DFT (r2SCAN) run on a-InGaZnO₄ (cooling rate 270 K/ps), O atom (bonded to 1 In, 1 Ga and 1 Zn; 2.80 Å from the defect) at an O vacancy (charge 0; the missing O was bonded to 2 In and 1 Ga; nearest metals In at 1.0 Å, In at 2.2 Å, Ga at 2.9 Å, Ga at 3.4 Å and Zn at 3.7 Å) (remark: not checked against measurements; a learned potential made the glass; the structure isn't a minimum in HSE06; with the core hole its sign may differ) finished: initial-state O 1s core-level binding energy shift relative to the O average in the defect-free film = -0.07 eV, O 1s binding energy shift in the initial-state approximation, relative to the same atom without the defect = -0.26 eV
DFT (r2SCAN) run on amorphous mixed oxide of indium, gallium and zinc in the atomic proportions 2:1:1, O atom (bonded to 2 In and 1 Ga; 3.15 Å from the defect) at interstitial H (charge +1; as a hydroxyl; nearest metals Ga at 2.4 Å, In at 2.5 Å, Zn at 2.6 Å, In at 2.6 Å and Zn at 3.0 Å) (remark: not checked against measurements; a learned potential made the glass; without the cell's charged background, about 0.2 eV higher per unit of positive charge; with the core hole its sign may differ) finished: initial-state O 1s core-level binding energy shift relative to the O average in the defect-free film = 0.10 eV, O 1s binding energy shift in the initial-state approximation, relative to the same atom without the defect = -0.07 eV
DFT (r2SCAN) run on amorphous In-Ga-Zn oxide (In:Ga:Zn = 1:3:6), O atom (bonded to 2 Ga and 2 Zn; 3.24 Å from the defect) at interstitial H (charge -1; as a hydroxyl; nearest metals Zn at 2.5 Å, Zn at 2.5 Å, Zn at 2.6 Å, Zn at 2.8 Å and Zn at 3.0 Å) (remark: not checked against measurements; a learned potential made the glass; it may ionize in a larger cell; metals trap two of the electrons, and in HSE06 such forms are almost never as stable as charge +1; without the cell's charged background, about 0.2 eV higher per unit of positive charge; with the core hole its sign may differ) finished: initial-state O 1s core-level binding energy shift relative to the O average in the defect-free film = 0.43 eV, O 1s binding energy shift in the initial-state approximation, relative to the same atom without the defect = -0.03 eV
DFT (r2SCAN) run on amorphous In-Ga mixed oxide with a molar In-to-Ga ratio of 1:1, O atom (bonded to 1 In and 2 Ga; 3.72 Å from the defect) at an O vacancy holding two H (charge 0; as two H on metals; the missing O was bonded to 2 In and 1 Ga; nearest metals Ga at 1.9 Å, In at 2.1 Å, In at 2.2 Å, Ga at 3.6 Å and In at 3.7 Å) (remark: not checked against measurements; a learned potential made the glass; with the core hole its sign may differ) finished: initial-state O 1s core-level binding energy shift relative to the O average in the defect-free film = -0.14 eV, O 1s binding energy shift in the initial-state approximation, relative to the same atom without the defect = -0.05 eV